Simulation summary

Task: estimate the G0W0@ωB97X-D3(BJ)//ωB97X-D3(BJ) result for gaseous GeCl3(acac) (name: (acetylacetonato)trichlorogermane) (remark: not checked against measurements).
Answer: binding energy of the occupied level numbered 26 from the HOMO, degenerate sets counted once 25.5 eV, binding energy of the occupied level numbered 27 from the HOMO, degenerate sets counted once 26.0 eV, binding energy of the occupied level numbered 28 from the HOMO, degenerate sets counted once 32.5 eV and binding energy of the occupied level numbered 29 from the HOMO, degenerate sets counted once 33.2 eV